Within GGA-PBEsol, BaRbP in F-43m (using the KBaP cell parameters) is found to have a 50th-percentile optical transition energy of 3.373 eV. In3PAsSb in Pm (-3.6% uniaxial strain along [100]) was studied in r²SCAN, where its 50th-percentile optical transition energy equals 3.583 eV, its strain-induced change in total energy equals 8.501 meV/atom and its longitudinal stress in uniaxial tension (+) or compression (−) equals -2.495 GPa. Within HSE, TiZnO3 in Pnma is found to have a 50th-percentile optical transition energy of 7.301 eV. Within GGA-PBEsol, CoRb3H6 in Fm-3m (biaxially strained by +2.4% in the (111) plane) is found to have a 50th-percentile optical transition energy of 5.989 eV, a strain-induced change in total energy of 2.170 meV/atom and a half-trace of the in-plane stress tensor (compression negative) of 1.088 GPa. stillwellite-type PbBPO5 was studied in mBEEF, where its 50th-percentile optical transition energy equals 10.32 eV. Within SCAN, TeS2 in P4_12_12 is found to have a 50th-percentile optical transition energy of 3.099 eV. ordered BaZr0.5Ti0.5O3 in P4/mmm was studied in mBJ, where its 50th-percentile optical transition energy equals 8.108 eV. Within TASK, PbGe2Si5 in Pmm2 (pressurized to 2 GPa) is found to have a 50th-percentile optical transition energy of 4.263 eV. Within HSE06+BSE, LiSeAsS in Cm (biaxially strained by -0.5% in the (100) plane) is found to have a 50th-percentile optical transition energy of 1.649 eV. Within GGA-PBEsol, Ba3As2S8 in P-3m1 (+1.5% equibiaxial strain in (0001), other strain components zero) is found to have a 50th-percentile optical transition energy of 5.627 eV, a strain-induced change in total energy of 2.757 meV/atom and a half-trace of the in-plane stress tensor (compression negative) of 1.182 GPa. In4GaB2P7 in Imm2 (+1% biaxial strain in the (010) plane) was studied in r²SCAN, where its 50th-percentile optical transition energy equals 4.407 eV, its strain-induced change in total energy equals 1.848 meV/atom and its half-trace of the in-plane stress tensor (compression negative) equals 1.517 GPa. Within r²SCAN, Ga3Cd3Si2SbO14 in P321 is found to have a 50th-percentile optical transition energy of 10.45 eV.